Computed values

tetragonal Co2GeNi2Si (space group No. 99) was studied in PBEsol, where its incompressibility equals 205 GPa.
Within PET-OMat-S (machine-learned potential), orthorhombic HfInZr6 (space group No. 38) is found to have an incompressibility of 85 GPa.
Within PET-MAD-S 1.6 (machine-learned potential), Cu4Sc4Se7S (space group Imm2) is found to have an incompressibility of 63 GPa.
Within EAM (force field), orthorhombic CoCu3Ni (space group No. 42) (Fmm2 order) is found to have an incompressibility of 136 GPa.